Co1 Ge1 Ni1 Si1(010) (#31), 10.5 Å film | PBE | WF: 4.48 eV
TiSi, (100) film, about 7 Å thick, with V for the outermost Ti | r2SCAN+rVV10 (remark: doubtful) | WF: 4.35 eV
PdGe, (001) film, about 10 Å thick, with Si for the outermost Ge | rVV10 | WF: 4.74 eV
CdSnS3 (R3m), sheet, 3 layers | PBE+D3 (remark: doubtful) | WF: 6.67 eV
lithium aluminide, (110) surface slab, about 11 Å thick, with Ag for the outermost Li | r2SCAN | WF: 4.53 eV
Ti3Nb2N5 (Immm), (001) surface, 15.2 Å film | r2SCAN+rVV10 | WF: 3.43 eV
InPb, (010) film, about 10 Å thick ({110} on the underlying cubic axes), with Tl for the outermost In | LDA | WF: 3.99 eV
B1 C1 Fe1(10$\bar{1}$0) (#186), 7.1 Å film | LDA | WF: 4.59 eV